With r²SCAN+rVV10, we obtain for glassy Si$_{43}$N$_{27}$C$_{21}$H$_9$ (ρ = 2.429 g/cm³) (remark: a learned potential made the glass) a pressure (p) of -8.9 GPa.
Calculations on amorphous Si58C19H16O7 at 2.457 g/cm³ with r²SCAN+rVV10 (remark: a learned potential made the glass) yield a pressure (p) of -0.74 GPa.